Computed values

- amorphous multicomponent oxide with In, Ga and Zn cations in a mole ratio of 2:1:2, Ga atom (with a share of the trapped electrons; neighbours O at 1.91, 1.99 and 2.05 Å; nearest metal In at 3.09 Å; 1.56 Å from the defect) at an O vacancy holding one H (charge -1; as H on metal; the missing O was bonded to 3 In and 1 Ga; nearest metals Ga at 1.6 Å, In at 2.2 Å, In at 2.4 Å, In at 2.5 Å and Ga at 3.4 Å): HSE06 on r²SCAN geometries (remark: such values missed their lab check; a learned potential made the glass; the structure isn't a minimum in HSE06; it may ionize in a larger cell; metals trap two of the electrons, and in HSE06 such forms are almost never as stable as charge +1) ⁷¹Ga C_Q -25.4 MHz, η (EFG) 0.40
- low-density a-InGaZnO4 model with ρ = 4.75 g·cm⁻³, Ga atom (bonded to 4 O; 3.69 Å from the defect) at an O vacancy (charge +2; the missing O was bonded to 1 Ga and 2 Zn; nearest metals Ga at 2.5 Å, Zn at 2.8 Å, Zn at 2.9 Å, In at 3.0 Å and Ga at 3.7 Å): r2SCAN (remark: such values missed their lab check; a learned potential made the glass) ⁷¹Ga C_Q -19.3 MHz, η (EFG) 0.86
- Ga2O3 (amorphous), Ga atom (neighbours O at 1.80, 1.86, 1.87 and 1.87 Å; nearest metal Ga at 2.99 Å; 2.43 Å from the defect) at interstitial H (charge +1; as a hydroxyl; nearest metals Ga at 2.4 Å, Ga at 2.4 Å, Ga at 2.7 Å, Ga at 2.7 Å and Ga at 2.7 Å): HSE06 on r²SCAN geometries (remark: such values missed their lab check; a learned potential made the glass) ⁷¹Ga C_Q 13.8 MHz, η (EFG) 0.42
- amorphous multicomponent oxide with In, Ga and Zn cations in a mole ratio of 1:3:2, Ga atom (bonded to 4 O at 1.82 to 1.90 Å), defect-free, quenched sample 7: r2SCAN (remark: such values missed their lab check; a learned potential made the glass) ⁷¹Ga C_Q 17.1 MHz, η (EFG) 0.47